{"formula": "LaY4In5", "sg": "P4/mmm", "xc": "TASK", "density of states within about 0.2 eV of the Fermi energy [states/eV per atom]": 0.435}